DFT results

With LAK on r²SCAN geometries, we obtain for a Ga atom (bonded to 4 O; 2.89 Å from the defect) at interstitial H (charge -1; as a hydroxyl; nearest metals Ga at 2.4 Å, Ga at 2.5 Å, Zn at 2.8 Å, Ga at 2.9 Å and Ga at 3.1 Å) in amorphous InGaZnO4 (remark: such values missed their lab check; a learned potential made the glass; metals trap two of the electrons, and in HSE06 such forms are almost never as stable as charge +1) a NQCC C_Q for Ga-71 of 15.5 MHz.